Computed values

In₃Sn [Fm3̄m] was studied in DFT (r2SCAN), where its mean Bader basin volume (In) equals 26.1 Å³ and its mean Bader basin volume (Sn) equals 29.4 Å³.

La₄N₃ [R3̄m] was studied in r2SCAN+rVV10, where its mean Bader basin volume (La) equals 25.3 Å³ and its mean Bader basin volume (N) equals 16.2 Å³.

AsBa₄Se₂ [Cmcm] was studied in r2SCAN+rVV10, where its mean Bader basin volume (Ba) equals 32.7 Å³, its mean Bader basin volume (As) equals 52.2 Å³ and its mean Bader basin volume (Se) equals 42.7 Å³.

Within r2SCAN+rVV10, C4H3N2O3PZn [P21/c] is found to have a mean Bader basin volume (Zn) of 10.2 Å³, a mean Bader basin volume (C) of 10.0 Å³, a mean Bader basin volume (P) of 3.4 Å³, a mean Bader basin volume (O) of 16.8 Å³, a mean Bader basin volume (N) of 13.1 Å³ and a mean Bader basin volume (H) of 5.7 Å³.

Within DFT (r2SCAN), NiVZn₂ [P4mm] is found to have a mean Bader basin volume (V) of 11.1 Å³, a mean Bader basin volume (Ni) of 13.0 Å³ and a mean Bader basin volume (Zn) of 13.5 Å³.

Within DFT (r2SCAN), Cr₆RuSi [Pm3̄] is found to have a mean Bader basin volume (Cr) of 11.1 Å³, a mean Bader basin volume (Ru) of 18.2 Å³ and a mean Bader basin volume (Si) of 15.8 Å³.

Ti2PdCu2Zn2 [R-3m] was studied in DFT (r2SCAN), where its mean Bader basin volume (Ti) equals 10.8 Å³, its mean Bader basin volume (Pd) equals 19.0 Å³, its mean Bader basin volume (Cu) equals 14.6 Å³ and its mean Bader basin volume (Zn) equals 13.7 Å³.

Within r2SCAN+rVV10, K6OCl4 [R-3c] is found to have a mean Bader basin volume (K) of 21.3 Å³, a mean Bader basin volume (O) of 18.6 Å³ and a mean Bader basin volume (Cl) of 38.8 Å³.